DFT results

reaction H2* → 2 H* on Mo(110) precovered with 1.1 PhEt per nm², 1.75 nm² cell, PhEt: ethylbenzene | rev-vdW-DF2 | d<sub>TS</sub>(H–H) of the breaking bond 1.08 Å | magnitude of the imaginary vibrational wavenumber at the saddle point, slab kept rigid 829 1/cm | q<sub>Bader</sub>(ads) at the TS -0.35 e | ZPVE correction to the forward barrier height -0.09 eV
bare W(100) slab, one impact of a neutral 15 eV He atom, incidence ⊥ surface, top-layer W 1.18 Å off the incident axis, another W 1.37 Å off it at depth 1.5 Å, slab T = 0 K, depth from the top host atom (+ below, − above) | r2SCAN molecular dynamics (remark: one trajectory, not a mean) | slab kinetic energy at 0.5 fs 0.00 eV | slab kinetic energy at 2.9 fs 0.00 eV | slab kinetic energy at 5.3 fs 0.00 eV | slab kinetic energy at 7.8 fs 0.00 eV | slab kinetic energy at 10.4 fs 0.01 eV | slab kinetic energy at 13.4 fs 0.12 eV
non-crystalline In–Ga–Zn oxide with [In]:[Ga]:[Zn] = 4:2:3, 12 O atoms (those within 4 Å of the defect) at an O vacancy holding one H (charge +1; as H on metal; the missing O was bonded to 3 In; nearest metals In at 2.0 Å, In at 2.5 Å, Zn at 2.8 Å, In at 2.9 Å and In at 3.3 Å) | r2SCAN (remark: not checked against measurements; a learned potential made the glass; without the cell's charged background, about 0.2 eV higher per unit of positive charge) | site-averaged initial-state O 1s CLBE shift relative to the same sites without the defect 0.09 eV
GaN, W substituting for Ga (WGa), total magnetic moment 1 μB for q = +2 and 2 μB for q = +1 | DD-r2SCAN (remark: such values missed their lab check) | Franck–Condon shift d<sub>FC</sub> in charge state +2, from the geometry of charge state +1 0.66 eV | Huang–Rhys factor S for relaxation in charge state +2 from the geometry of charge state +1 11 | 1D effective phonon energy ħΩ, charge +2, +2/+1 CCD 54 meV | Franck–Condon shift d<sub>FC</sub> in charge state +1, from the geometry of charge state +2 0.65 eV | Huang–Rhys factor S for relaxation in charge state +1 from the geometry of charge state +2 11 | 1D effective phonon energy ħΩ, charge +1, +2/+1 CCD 52 meV
amorphous InGaZnO4, Zn atom (with a share of the trapped electrons; neighbours O at 1.97, 2.04 and 2.12 Å; nearest metal Ga at 2.42 Å; 1.68 Å from the defect) at an O vacancy (charge 0; the missing O was bonded to 1 In, 1 Ga and 1 Zn; nearest metals Zn at 1.7 Å, Ga at 1.7 Å, In at 2.5 Å, Ga at 2.6 Å and In at 2.9 Å) | HSE06 ΔSCF on r2SCAN geometries (remark: not checked against measurements; a learned potential made the glass; includes a lasting rearrangement of the glass) | Zn 2p XPS binding energy shift vs. the mean over Zn atoms in the defect-free film -0.38 eV
Si<sub>2</sub>Cl<sub>6</sub> adsorption complex on OH-covered amorphous SiO<sub>2</sub>, with 4.1 OH groups/nm², undissociated, 0.69 molecules/nm² | r2SCAN+rVV10 (remark: this method missed its lab check; one small patch, and a learned potential made the glass; the surface is metastable, as it has a lower form) | electronic adsorption energy ΔE<sub>ads</sub>, exothermic negative -0.78 eV
atomically smooth, adsorbate-free Pt-terminated Pt<sub>2</sub>Si(101) in the I4/mmm structure, termination with the outermost layer 0.82 Å above the (Si) layer beneath it, primitive surface unit cell | r2SCAN | top interlayer relaxation Δd<sub>12</sub> (negative = contraction) -37.8 %
reaction TaOCl⁺(g) → TaO⁺(g) + Cl(g) | ωB97M-V//ωB97X-D3(BJ) (remark: not checked against measurements) | ΔE of dissociation at 0 K 4.41 eV
pseudomorphic Ir on Rh(100), 3 monolayers | r2SCAN+rVV10 | electron work function 5.71 eV | minimum interatomic distance between the first monolayer and substrate Rh 2.70 Å | q<sub>Bader</sub> per atom (first layer) -0.06 e | magnitude of the Hirshfeld spin moment per top-layer atom 0.00 μB | d-band center of the top layer relative to the Fermi level -2.19 eV
SiHF adsorbed on Si-terminated CoSi2(111) | RPBE//rev-vdW-DF2 (remark: the same calculation in rev-vdW-DF2 missed its lab check) | ΔE<sub>f</sub> (vs. HF(g), SiH<sub>4</sub>(g), H<sub>2</sub>(g)) -1.49 eV
the gas-phase dissociative electron attachment e⁻ + HtBu-amd → (CH3)3CNHC(CH2)NC(CH3)3⁻ + H, parent molecule: N,N'-di-tert-butylacetamidine | PBE0-D3(BJ)//ωB97X-D3(BJ) (remark: not checked against measurements) | thermodynamic threshold energy at 0 K 2.67 eV
bare copper(111), reaction RuCp2 → Ru(C5H5)* + C5H5* (RuCp2 = bis(cyclopentadienyl)ruthenium), cell footprint 0.88 nm² | r2SCAN+rVV10 (remark: the saddle may be that of another motion) | smallest of the 5 scissile ruthenium–carbon bond distances at the transition state 2.18 Å | longest of the 5 scissile Ru–C bond lengths in the TS geometry 3.94 Å | lower limit of the transition-state imaginary frequency 70 1/cm
LiCa<sub>2</sub>Ge<sub>3</sub> (Pnnm, No. 58), after r2SCAN structural relaxation, unit cell with c < a < b | LAK + Boltzmann transport with a constant mean free path (remark: the same calculation in r2SCAN missed its lab check; so anisotropic that a polycrystal's value can lie far from the mean; numerically unsure, as it hardly conducts in one direction) | initial slope dρ_H/dB of the ordinary Hall resistivity for B ∥ a at 295 K (negative if electron-like) 0.793 ×10⁻¹⁰ m³/C | ordinary low-field Hall coefficient R<sub>H</sub> for B ∥ b at 295 K (negative for electrons) 13.8 ×10⁻¹⁰ m³/C | initial slope dρ_H/dB of the ordinary Hall resistivity at 295 K for B ∥ c (negative if electron-like) 14.9 ×10⁻¹⁰ m³/C | 295 K ordinary Hall coeff. (low field, avg. over directions, − for electrons, + for holes) 9.83 ×10⁻¹⁰ m³/C
ZrN (Fm-3m), free-standing 0.78 nm diameter [100] nanowire, 18 atoms per repeat, as Zr9N9, 300 K, current along the wire | r2SCAN (remark: not checked against measurements) | ballistic conductance G with a rigid -0.2 eV shift of the Fermi level 4.95 G₀ | ballistic conductance G with a rigid -0.1 eV shift of the Fermi level 6.17 G₀ | ballistic conductance G with a rigid +0.1 eV shift of the Fermi level 5.97 G₀ | ballistic conductance G with a rigid +0.2 eV shift of the Fermi level 7.99 G₀
non-crystalline In–Ga–Zn oxide with [In]:[Ga]:[Zn] = 5:1:3, O atom (neighbours Ga at 1.86 Å (which has 4 O), Zn at 1.90 Å (4 O), Zn at 1.94 Å (4 O)), quenched, defect-free, sample ID 2, 1 eV broadening applied, energy calibrant: measured ZnO peak | r2SCAN with a full core hole (remark: such values missed their lab check; a learned potential made the glass) | O K-edge XANES onset energy at σ = 0.25 Mb 532.10 eV | center of gravity of the O K-edge absorption from 528 to 548 eV 538.56 eV | X-ray absorption peak energy E<sub>p</sub> (O K edge, 1st of 3 peaks) 534.3 eV | energy of the 2nd of 3 peaks in the O K-edge XANES 536.7 eV | O K-edge XAS peak energy E<sub>peak</sub> (3rd of 3) 544.7 eV
aqueous conversion of [Zr(HPO4)(H2PO4)(OH)(H2O)4] (pentagonal bipyramidal, singlet, ligand bound by 2 phosphoryl O, protonated at phosphoryl O ×3) to [Zr(HPO4)(H2PO4)(OH)(H2O)3] (pentagonal bipyramidal, singlet, ligand bound by 3 phosphoryl O, protonated at phosphoryl O ×3), balanced by liquid water; ligand, in any protonation state: phosphate | ωB97M-V/SMD//B3LYP-D4 with no outer waters (remark: not checked against measurements) | standard-state Gibbs free energy change (25 °C) -18.5 kJ mol⁻¹
pair of neutral Ar and As atoms in vacuum, lowest state identified, spin-unrestricted SCF | scalar-relativistic ωB97M-V (remark: unlike r2SCAN's) | N↑ − N↓ at 0.3 Å separation 1 | N↑ − N↓ at 0.8 Å separation 1
reaction Ni(dmap)* + O* → Ni(CH3N(CH2)CH2CH(CH3)O)* + OH* on Ni(111), dmap: 1-dimethylamino-2-propoxide | harmonic transition-state theory on rev-vdW-DF2 (remark: this method missed its lab check on barriers) | log10 of the forward rate coefficient in s⁻¹ per surface site at 200 °C, for unit coverages of the reactants -1.1 | log10 of the forward rate coefficient in s⁻¹ per surface site at 300 °C, for unit coverages of the reactants 1.4 | log10 of the forward rate coefficient in s⁻¹ per surface site at 400 °C, for unit coverages of the reactants 3.2 | log10 of the reverse rate constant in s⁻¹ at 300 °C, per site at unit coverages 3.3
H-covered Si(001)-2×1, reaction SiHCl3(g) + H* → SiHCl2* + HCl(g) (exchange with a surface group; the two bonds swap partners) at a surface Si atom, cell cross-section 2.36 nm² parallel to the surface | transition-state theory on HSE06-D3(BJ)//r2SCAN+rVV10 (remark: not checked against measurements) | log10 of the reaction rate per free site in s⁻¹ from the gas at 1 Torr and 400 °C -9.2 | log10 of the reaction rate per free site in s⁻¹ from the gas at 1 Torr and 600 °C -6.5 | log10 of the reaction rate per free site in s⁻¹ from the gas at 1 Torr and 800 °C -4.8 | log10 of the reaction rate per free site in s⁻¹ from the gas at 1 Torr and 1000 °C -3.6 | log10 k<sub>ads</sub>→TS (k in s⁻¹) at 400 °C -1.2 | log10 k<sub>ads</sub>→TS (k in s⁻¹) at 600 °C 2.0
an O vacancy near the interface of amorphous HfO2 on amorphous InGa3Zn2O8, 0.7 Å into the amorphous InGa3Zn2O8 from interface 2, at a site bonded to 1 Ga + 1 Hf + 1 Zn, Fermi level at the VBM of amorphous InGa3Zn2O8, against O2 molecules | HSE06 (remark: one site in one model; not converged with the cell's size; a lower structure may be missing; not checked against measurements) | defect formation energy in charge state +2 -1.93 eV
rutile TiO2 (P42/mnm), B on O's site, with the pure elements as reservoirs | HSE06 (remark: an unsure finite-size correction; not checked against measurements) | formation energy ΔE<sub>f</sub> with the Fermi level at the center of the bandgap -3.52 eV | defect charge state q (E<sub>F</sub> at midgap) 5 e | charge-state +5 formation energy (E<sub>F</sub> at the VB maximum) -12.04 eV
OH-terminated amorphous HfO<sub>2</sub> (6.7 OH nm⁻²), reaction O-H* + HfCl4 → O-HfCl3* + HCl at a full inhibitor layer of ethanol (bound by EtOH + OH* → C2H5O* + H2O; 5.9 per nm²), less one molecule per cell,, cell footprint 1.19 nm² | optB88-vdW//r2SCAN+rVV10 (remark: not checked against measurements; one patch of a glass that a learned potential made) | apparent barrier (transition state vs. separated reactants) 0.34 eV | activation energy from the adsorbed state 1.12 eV | ΔE‡ shift of the TS level by the inhibitor (inhibited − uninhibited, best site on each) 1.83 eV | reaction energy before product desorption, relative to the separated reactants 0.31 eV | overall reaction energy, separated reactants to separated products 0.51 eV
the aqueous oxidation of the Ge-Ge bond of GeH2(GeH3)-GeH3 (a cluster model of germanium) by H2O2 with HF, 3 further explicit waters, etchant at 1 mol/L, its parts already together, one-step oxidation | ωB97M-V/C-PCM//B3LYP-D4 (remark: this method missed its lab check; probably too high, as this functional overestimates saddles with a long O-O bond) | Gibbs energy of the transition state relative to the separated reactants (2 Ge-O bonds form, Ge-Ge breaks, O-O breaks and H transfer, 25 °C) 178.4 kJ/mol
SiC (P63mc), As on Si's site at the stacking fault (4,1) on (0001), 4H polytype, Zhdanov numbers counted towards the Si face, charge +1, relative to its cubic site in the bulk on the polar fault's lower-energy side | HSE06 on r2SCAN geometries (VASP) (remark: not checked against measurements; uncertain by about 0.005 eV from the potential step across the fault) | site energy at 0.3 Å from the fault center toward the cation face (cubic stacking) 0.092 eV | site energy at 2.2 Å from the fault center toward the anion face (cubic stacking) 0.021 eV | site energy at 4.7 Å from the fault center toward the anion face (cubic stacking) -0.005 eV
Ru (P63/mmc), slip by 1/3[1-100] on (0001), under 3% compressive strain along the plane's normal, counting the work against that constant stress | PBEsol on r2SCAN geometries (remark: not checked against measurements) | unstable stacking fault energy γ<sub>usf</sub> with relaxation only normal to the slip plane 1276 mJ/m² | generalized stacking fault energy (GSFE) at the end of the slip path, relaxed only normal to the fault plane 829 mJ/m²
the gas-phase dissociative ionization e⁻ + Ir(thd)(CO) → Ir(CO) + thd⁺ (rearranged) + 2 e⁻, thd: 2,2,6,6-tetramethyl-3,5-heptanedionato | r2SCAN-D4//ωB97X-D3(BJ) (remark: not checked against measurements) | thermodynamic threshold energy at 0 K 9.91 eV
CaNi2P2 (I4/mmm) | TASK (remark: not checked against measurements) | (ρ₀λ)_a, constant mean free path 13.8 ×10⁻¹⁶ Ω m² | resistivity–mean free path product for transport along c, constant-λ approximation 10.1 ×10⁻¹⁶ Ω m² | ρλ averaged over directions at constant λ 12.3 ×10⁻¹⁶ Ω m²
gas-phase ligand exchange Ir(acac)(CO)2 + AlCl3 → IrCl(CO)2 + Al(acac)Cl2, acac: acetylacetonate | transition-state theory with Eckart tunneling on r2SCAN-D4//ωB97X-D3(BJ) (remark: not checked against measurements; in ωB97M-V at 300 °C it's limited by collisions, so only an upper bound; overstated, as the saddle lies below the reactants) | log₁₀[k<sub>∞</sub>(100 °C)/(cm³ molec⁻¹ s⁻¹)] -9.6 | log₁₀[k<sub>∞</sub>(200 °C)/(cm³ molec⁻¹ s⁻¹)] -9.6 | log₁₀[k<sub>∞</sub>(300 °C)/(cm³ molec⁻¹ s⁻¹)] -9.6 | log₁₀[k<sub>∞</sub>(400 °C)/(cm³ molec⁻¹ s⁻¹)] -9.8
Si–H bond breaking by F⁻ attack on SiH(GeH<sub>3</sub>)F-H in water (cluster model for SiGe), microsolvated by 3 extra waters, 1 mol/L etchant, associative route | ωB97M-V/SMD//B3LYP-D4 (remark: this method missed its lab check; no saddle was found, so a constrained structure stands in for it; in ωB97M-V/SMD it lies below a neighboring minimum, so is no barrier from that side) | Gibbs free energy change at 25 °C from the separated reactants to transition state 1 (Si-F bond-forming step) 30.7 kJ mol⁻¹
dissociation of gaseous Fe(C<sub>4</sub>H<sub>6</sub>)(CO)<sub>2</sub> into Fe(C<sub>4</sub>H<sub>6</sub>)(CO) and CO, ligand: butadiene | PBE0-D3(BJ)//ωB97X-D3(BJ) (remark: not checked against measurements; a ground state's spin is unsure) | BDE at 0 K 1.21 eV
perovskite-type KNbO<sub>3</sub>, (001) film at +3% biaxial strain, space group Amm2 | PBEsol (remark: not checked against measurements) | lowest Γ-point optical phonon frequency (20-atom cell, no LO-TO splitting) 104 1/cm | highest Γ-point optical phonon frequency (20-atom cell, without LO-TO splitting) 874 1/cm
precursor complex in the gas-phase ligand metathesis of RhF<sub>6</sub> with Al(CH<sub>3</sub>)<sub>2</sub>Cl giving RhClF<sub>5</sub> and Al(CH<sub>3</sub>)<sub>2</sub>F, spin-3/2 state | ωB97X-D3(BJ) | Al-F internuclear distance for the bond formed in going from reactants to products 1.85 Å | Mayer bond order for the aluminum–fluorine bond established in the course of the reaction 0.54